- MoMnP (Pnma): DFT (r2SCAN) mean spins with what they induce (Mn) 2.13 μB
- tetragonal Li2Ti2NiPdGa2 (P-4m2): DFT (r2SCAN) volume 13.3 Å³ per atom
- monoclinic strontium gadolinium tantalate (C2/m): DFT (r2SCAN) computed band gap 3.97 eV
- cubic RuIrZnGa (F-43m): DFT (r2SCAN) permittivity at 633 nm (ε1) -1.2, permittivity at 633 nm (ε2) 5.9
- monoclinic Y2NiFeO6 (P21/c): r²SCAN+U bulk modulus 184 GPa
- monoclinic SrIrVO6 (C2): DFT (r2SCAN) mean Bader charge (Sr) 1.71 e, mean Bader charge (Ir) 2.06 e, mean Bader charge (V) 2.31 e, mean Bader charge (O) -1.01 e
- monoclinic K3Cr4O12(PO4) (Cc): DFT (r2SCAN) energy of formation -2.00 eV per atom
- LiNd6O4(BO3)3F2 (C2/c): hybrid DFT (HSE06) (remark: 4f levels left out) computed band gap 5.99 eV